At the r2SCAN on HSE06 geometries level, Pt on Ga's site in zinc-blende GaAs (F-43m) (charge +1, spin 1, about Cs symmetry, nucleus: As with 4 Ga at 2.45 to 2.46 Å, 6.16 Å from the atom with the most spin, mean of 2 alike) (remark: the ground state is unsure; sensitive to the k-mesh; rough, as it's sensitive to the k-mesh) shows a ⁷⁵As nuclear quadrupole coupling constant of 9.14 MHz.